Computed values

reaction Ti(CH3CH(CH3)O)2(NH)* → Ti(CH3CH(CH3)O)(NH)* + CH3CH(CH3)O* on N/Ti-terminated TiN(100) by r2SCAN+rVV10//rev-vdW-DF2 (remark: the same calculation in rev-vdW-DF2 missed its lab check) -> activation energy from the adsorbed reactant 1.66 eV
amorphous Al2O3 film surface with an areal OH density of 7.2/nm², full inhibitor layer of (diethylamino)trimethylsilane (bound by SiMe3(NEt2) + H* → SiC3H9* + C4H11N), A = 1.11 nm², θ = 2.7 molecules nm⁻² by r2SCAN+rVV10 (remark: one patch of a glass that a learned potential made; the slab has a lower form; this layer may not form) -> slab HOMO energy vs. vacuum -6.38 eV, vacuum-referenced conduction band minimum (CBM) of the slab -2.15 eV
β-Si3N4 in P63/m, #176, defect pair of a missing nitrogen atom and a silicon-on-nitrogen antisite, charge +1, spin 1/2, on the N site with 3 Si at a mean 1.73 Å and the N site with 3 Si at a mean 1.74 Å, about C1 symmetry, nucleus: Si with 3 N at 1.73 to 1.74 Å, 3.02 Å from the atom with the most spin by r2SCAN on HSE06 geometries -> Voronoi atomic spin population ρ 0.203 electrons
amorphous HfO2 film surface with an areal OH density of 6.7/nm², HfCl4 adsorbed on a full inhibitor layer of butanethiol (bound by BuSH + OH* → C4H9S* + H2O; 3.3 per nm²), less one molecule per cell,, 1.19 nm² supercell by HSE06-D3(BJ)//r2SCAN+rVV10 (remark: not checked against measurements; one patch of a glass that a learned potential made) -> molecular E_ads, negative for exothermic adsorption -1.92 eV
α-cristobalite SiO2(101) with 4.9 single silanols per nm², surface O atom (bonded to Si, and to Mo of the adsorbate; 0.2 Å above the adsorbate-free surface's top heavy atom) beside the adsorbed product of the step O-H* + Mo(NtBu)2(NMe2)2 → O-Mo(NtBu)(NHtBu)(NMe2)2*, coverage 0.61 per nm² by PBEsol ΔSCF on r2SCAN+rVV10 geometries (remark: its lab check passed, but had no case like this; the product may have lower forms) -> O 1s XPS peak position on a binding-energy scale zeroed at the adsorbate-free surface's vacuum level and calibrated with one measured line 535.72 eV, O 1s CLS relative to the substrate component -2.22 eV
dissociation of adsorbed C2H2 into 2 adsorbed CH on Rh(111) at a Si precoverage of 15.9 nm⁻², surface cell area 1.01 nm² by harmonic transition-state theory on optB88-vdW//rev-vdW-DF2 (remark: the same calculation in rev-vdW-DF2 missed its lab check on clean surfaces' barriers) -> log10 of the forward rate coefficient in s⁻¹ at 200 °C 2.4, log10 of the forward rate coefficient in s⁻¹ at 300 °C 4.3, log10 of the forward rate coefficient in s⁻¹ at 400 °C 5.6, log₁₀(k_−1/s⁻¹), reverse step, per site with θ = 1 for each reacting adsorbate, T = 300 °C 0.9, log10 of the reaction probability per incident gas molecule at 300 °C 0.0
gaseous RuFCl2⁻, quintet, anion of: dichlorofluororuthenium by ωB97X-D3(BJ) -> ω_harm (mode 1 of 6, numbered by increasing wavenumber) 62 cm⁻¹, ω_harm (mode 2 of 6, numbered by increasing wavenumber) 82 cm⁻¹, ω_harm (mode 3 of 6, numbered by increasing wavenumber) 98 cm⁻¹, ω_harm (mode 4 of 6, numbered by increasing wavenumber) 294 cm⁻¹, ω_harm (mode 5 of 6, numbered by increasing wavenumber) 308 cm⁻¹, ω_harm (mode 6 of 6, numbered by increasing wavenumber) 502 cm⁻¹
In-Ga-Zn oxide (amorphous, 2:1:2 metal atomic ratio), O atom (bonded to 2 In and 1 Ga; to 1 In, 1 Ga and 1 Zn without the defect; 2.48 Å from the defect) at interstitial H (charge -1; as H on metal; nearest metals Zn at 1.6 Å, In at 2.1 Å, Zn at 2.5 Å, Ga at 2.5 Å and Zn at 3.2 Å) by LAK on r2SCAN geometries (remark: such values missed their lab check; a learned potential made the glass; usually not the lowest form at this charge; includes a lasting rearrangement of the glass) -> ¹⁷O quadrupolar coupling constant C_Q -3.88 MHz
hydroxylated (-111) surface of monoclinic ZrO2, with 4.5 bridging OH groups per nm², tricarbonyl(trimethylenemethane)ruthenium adsorbed on a full inhibitor layer of bis(dimethylamino)dimethylsilane (bound by SiMe2(NMe2)2 + H* → SiC4H12N* + C2H7N; 2.3 per nm²), less one molecule per cell,, 1.33 nm² surface unit cell, gas-phase pressure of 10 Pa by transition-state theory on r2SCAN+rVV10 (remark: not checked against measurements; with estimated vibrations) -> base-10 logarithm of the equilibrium fractional coverage of the intact adsorbate at 250 °C, without reactions -3.6
MoO2 adsorbed on Mo(110) precovered with 10.7 O per nm², 1.12 nm² cell by rev-vdW-DF2 (remark: the layer rearranges into a higher form than its reference, and a lower one may exist; the layer has a lower arrangement that the search missed) -> adsorbate net charge from Bader charge analysis -0.62 e, Δφ on adsorption 0.47 eV, largest harmonic frequency of the adsorbed species 965 cm⁻¹
the aqueous cleavage of the Sn-O bond of Sn(CH3)(OH)2-OSn(OH)2CH3 (a cluster model of a tin-oxo resist) by water (helped by NH3), 3 further explicit waters, etchant at 1 mol/L, hydrolysis by ωB97M-V/SMD//B3LYP-D4 (remark: this method missed its lab check; includes the metal's uptake of water; the metal may hold too few waters; forms with a further bridge, which can be much lower, were left out) -> electronic energy of the entrance-channel complex relative to the separated-reactant asymptote -103.7 kJ/mol, electronic energy of the product complex relative to the isolated reactants -88.1 kJ/mol
organosilicate glass (SiCOH) with one methyl group to three Si (modelled as Si30C10O55H30), reaction Si-O + HF → Si-F + H-O of one molecule with one Si-O bond, at one 1.62 Å bond picked as typical, with the attacked Si bonded to 4 O, and the leaving O to 2 Si at an angle of 132° to the bond by PBE0-D3(BJ) on r2SCAN+rVV10 geometries (remark: the same calculation in r2SCAN+rVV10 missed its lab check on reaction energies; the glass is a bond-switching model) -> overall reaction energy from the free gas molecule and guest-free glass to the product (negative if downhill) -0.02 eV
H-covered Al(111) at a coverage of 29.0 H atoms/nm², starting from the clean surface, reaction 1/2 H2(g) → H(surface), 0.83 nm² surface cell by r2SCAN+rVV10 (remark: this method missed its lab check; a rebuilt layer, which a real surface needn't reach) -> cumulative average reaction energy up to this coverage, starting from zero 0.04 eV, incremental reaction energy, averaged from 21.8 per nm² up to this coverage 0.02 eV
hexafluoroacetylacetone (enol) adsorbed on bare RuO2(110), molecular adsorption, coverage 0.85 nm⁻² by rev-vdW-DF2 (remark: the same calculation in r2SCAN+rVV10 missed its lab check; at best metastable, as a reacted form is lower in r2SCAN+rVV10) -> ΔE_ads (negative means binding) -1.97 eV
4H-SiC in P63mc, #186, defect pair of oxygen at an interstitial site and a chlorine dopant on a carbon site, 4H polytype, +1 charge state, C site with 4 Si neighbors at 1.89 Å by r²SCAN -> average Bader charge of 2 Si atoms 1.9 Å from the defect center 2.82 e, atoms-in-molecules (AIM) charge of one silicon atom 2.6 Å from the defect's center 2.75 e, atoms-in-molecules (AIM) charge of one silicon atom 2.7 Å from the defect's center 2.75 e, atoms-in-molecules (AIM) charge of one silicon atom 2.9 Å from the defect's center 2.71 e, average Bader charge of 5 C atoms 3.0 Å from the defect center -2.72 e, average Bader charge of 2 C atoms 3.1 Å from the defect center -2.71 e
the reaction Ir(C2H5)F5* → Ir(C2H4)F5* + H* on Ir(111) by rev-vdW-DF2 (remark: this method missed its lab check; further bonds break past the saddle) -> activation energy from the adsorbed reactant 0.90 eV
clean distorted cubic TaN(100) surface with an adsorbed Au_3 cluster, lowest-energy geometry found, no chemical reaction with the support by r2SCAN+rVV10 (remark: this method missed its lab check; the slab's magnetism may be an artefact; a soft, vacancy-free slab, unlike the real crystal) -> energy gain per atom on clustering of isolated adatoms (positive if clustering is favourable) 0.19 eV, ΔE for detaching one adatom to infinite separation on the surface 0.32 eV, formation energy per atom relative to the bulk metal 0.37 eV, Eb/n relative to isolated gas-phase atoms (positive = bound) 3.45 eV
decomposition of chemisorbed or physisorbed CH3N(CH2)CH2CHN(C)CH3 to surface-bound CH3N(C)CHCH2N(CH2)CH2 and H on Al/Co-terminated CoAl(110) by harmonic transition-state theory on rev-vdW-DF2 (remark: this method missed its lab check on barriers) -> log10 of the forward rate coefficient in s⁻¹ at 200 °C 7.5, log10 of the forward rate coefficient in s⁻¹ at 300 °C 8.5, log10 of the forward rate coefficient in s⁻¹ at 400 °C 9.2, log₁₀(k_−1/s⁻¹), reverse step, per site with θ = 1 for each reacting adsorbate, T = 300 °C 5.2
wurtzite ZnO in P63mc, N migration by the vacancy mechanism, path: the lowest for long-range travel within one plane, on O's site, paired with a vacancy of O, charge +1 by HSE (remark: a rival form or path lies close; not checked against measurements) -> pressure derivative of the migration barrier, dE_m/dP 0.7 Å3, ∂Em/∂ε_biax in the (001) plane, tensile strain positive -11 meV/%, dE_m/dε (uniaxial stress ∥ [100], tensile ε > 0) -3 meV/%
hexagonal Hf5Sn3 intermetallic in P63/mcm, #193, structure optimized with r2SCAN by r2SCAN with spin–orbit coupling -> ⟨vF⟩ 3.63 ×10⁵ m/s
gaseous TeO2Cl, name: chlorodioxotellurium by PBE0-D3(BJ)//ωB97X-D3(BJ) (remark: not checked against measurements) -> vertical IP 10.64 eV, AIE (cation rearranges) 9.57 eV, vertical EA 3.97 eV, vertical detachment energy of the anion 4.45 eV
cubic Al3Sc intermetallic in Pm-3m, #221, copper diffusion via vacancies, substitutional on the Al site, paired with V_Al by optB86b-vdW on r2SCAN geometries (remark: not checked against measurements; activation energies built on it missed their lab check) -> migration barrier in all three dimensions 1.03 eV, energy of the highest solute–vacancy exchange transition state above the lowest-energy solute–vacancy pair 1.03 eV
epitaxial V film lattice-matched in plane to single-layer WS2 by GGA-PBEsol (remark: the same calculation in r2SCAN+rVV10 missed its lab check on wetting; the program warned about an electronic state) -> per-atom atomization energy of the first adsorbed monolayer, to free atoms and the bare substrate 4.23 eV
O vacancy occupied by two H in amorphous In-Zn oxide with In:Zn = 1:1, averaged across sites by HSE06 (relaxed in HSE06) + transition-state theory with r2SCAN prefactors (remark: a learned potential made the glass; not checked against measurements; a larger cell would probably lower r2SCAN's barrier at most sites) -> decimal logarithm of the per-second rate of the lowest-barrier step from two metal-bonded H to one metal-bonded H plus a hydroxyl group at 100 °C, charge 0 -0.3, decimal logarithm of the per-second rate of the lowest-barrier step from two metal-bonded H to one metal-bonded H plus a hydroxyl group at 250 °C, charge 0 3.4, decimal logarithm of the per-second rate of the lowest-barrier step from two metal-bonded H to one metal-bonded H plus a hydroxyl group at 400 °C, charge 0 5.6
In-Ga-Zn oxide (amorphous, 4:2:3 metal atomic ratio), In atom (neighbours O at 2.18, 2.18, 2.19, 2.19 and 2.20 Å; H at 1.89 Å; nearest metal Ga at 2.97 Å; 1.89 Å from the defect) at an O vacancy holding two H (charge 0; as two H on metals; the missing O was bonded to 3 In; nearest metals In at 1.9 Å, In at 2.2 Å, In at 2.3 Å, Zn at 2.9 Å and Zn at 3.2 Å) by LAK on r2SCAN geometries (remark: such values missed their lab check, which had only other elements; a learned potential made the glass; the sign means little, as η is near 1) -> C_Q(¹¹⁵In) 74 MHz, EFG tensor asymmetry 0.90
gaseous CH2=C=CH2, name: allene by ωB97M-V//ωB97X-D3(BJ) -> carbon 2p content of the orbital vacated by vertical electron removal 89 %, hydrogen 1s content of the orbital vacated by vertical electron removal 8 %, root-mean-square radius of the orbital emptied on vertical ionisation 1.5 Å
gaseous InBr2(thf), name: dibromo(tetrahydrofuran)indium by ωB97M-V//ωB97X-D3(BJ) (remark: not checked against measurements) -> electron affinity E(optimized neutral) − E(optimized anion) 2.86 eV
unimolecular decomposition of gaseous B(PH3)⁺ to PH3⁺ and atomic boron by ωB97M-V//ωB97X-D3(BJ) (remark: not checked against measurements) -> reaction energy for dissociation at 0 K 3.53 eV
Pca2₁ ZrO2 with Y on 6.25% and Nb on 6.25% of the cation sites, mechanically free, single Zr28Y2Nb2O64 SQS, monodomain, long axis as 1, polarization as 3, sign of P taken from the fluorite reference by DFT-LDA (remark: not checked against measurements) -> elastic stiffness C44 84 GPa, elastic stiffness C55 90 GPa, elastic stiffness C66 127 GPa
gaseous Ga(OAc)3, name: tris(acetato)gallium by r2SCAN-D4//ωB97X-D3(BJ) (remark: not checked against measurements) -> vertical IP 9.63 eV, AIE (cation rearranges) 9.28 eV, adiabatic electron affinity (anion optimises to a rearranged structure) 0.52 eV, VDE of the rearranged anion 3.14 eV
CHC(a) → CH(a) + C(a), CoSi2(111), Si termination by harmonic transition-state theory on r2SCAN+rVV10//rev-vdW-DF2 (remark: the same calculation in rev-vdW-DF2 missed its lab check on barriers) -> log10 of the forward rate coefficient in s⁻¹ at 200 °C -7.6, log10 of the forward rate coefficient in s⁻¹ at 300 °C -4.0, log10 of the forward rate coefficient in s⁻¹ at 400 °C -1.5
normal O site near the interface of an amorphous Al2O3 film on amorphous In3GaZn2O8, 2.3 Å into the amorphous In3GaZn2O8 from interface 1, total charge +1, reaction: O-H → H on another O, sought towards the channel's middle by HISS (remark: one path at one site in one model; an end point may not be fully relaxed; not checked against measurements) -> reverse reaction barrier 0.94 eV